At the r2SCAN+rVV10 level, cubic HfPdSn(110) covered by orthorhombic W<sub>2</sub>C(101) shows a shortest distance across of 2.23 Å and an interface dipole of 0.113 eV. According to r2SCAN+rVV10, trigonal MgCl<sub>2</sub>(0001) covered by cubic Ir(111) has a shortest distance across of 3.39 Å and an interface dipole of 0.686 eV. According to r2SCAN+rVV10, cubic CaO(100) covered by tetragonal TaMoN(001) has a shortest distance across of 2.30 Å and an interface dipole of 1.24 eV. According to r2SCAN+rVV10, orthorhombic YF<sub>3</sub>(010) covered by face-centered cubic Ag(100) has a shortest distance across of 2.66 Å and an interface dipole of 0.418 eV. According to r2SCAN+rVV10, tetragonal ScPO<sub>4</sub>(110) covered by α-W(110) has a shortest distance across of 2.13 Å and an interface dipole of 0.651 eV. According to r2SCAN+rVV10, tetragonal ZrO<sub>2</sub>(100) covered by monoclinic Ni<sub>3</sub>Sn<sub>4</sub>(001) has a shortest distance across of 1.92 Å and an interface dipole of 1.21 eV. According to r2SCAN+rVV10, orthorhombic Bi<sub>2</sub>S<sub>3</sub>(100) covered by cubic YPt<sub>3</sub>(110) has a shortest distance across of 2.23 Å and an interface dipole of 0.423 eV. According to r2SCAN+rVV10, cubic Fe(100) covered by cubic VN(100) has a shortest distance across of 1.92 Å and a contact potential of -0.0676 eV. According to r2SCAN+rVV10, hexagonal GaN(0001)B covered by hexagonal Tm(0001), fit 4 has a shortest distance across of 2.19 Å and an interface dipole of -0.0746 eV. At the r2SCAN+rVV10 level, Fm-3m Au(111) on Fm-3m KI(100) shows a shortest distance across of 3.11 Å and an interface dipole of 1.46 eV. According to r2SCAN+rVV10, tetragonal SnO<sub>2</sub>(101) covered by orthorhombic Ag<sub>3</sub>Sn(001) has a shortest distance across of 2.24 Å and an interface dipole of -1.34 eV. According to r2SCAN+rVV10, R-3m SrSn2As2(0001) on Pm-3m ScF3(110) has a shortest distance across of 2.84 Å and an interface dipole of -1.23 eV. At the r2SCAN+rVV10 level, rhombohedral GeTe(11-20) covered by bcc V(110) shows a shortest distance across of 2.43 Å and an interface dipole of 0.615 eV. At the r2SCAN+rVV10 level, cubic Si(111) covered by PbFCl-type NdSF(001), fit 4 shows a shortest distance across of 2.26 Å. At the r2SCAN+rVV10 level, hexagonal GaN(11-20) covered by α-Al(110), fit 2 shows a shortest distance across of 1.87 Å and an interface dipole of -0.393 eV. According to r2SCAN+rVV10, orthorhombic La<sub>3</sub>TaO<sub>7</sub>(001) covered by rock-salt KF(100) has a shortest distance across of 2.15 Å.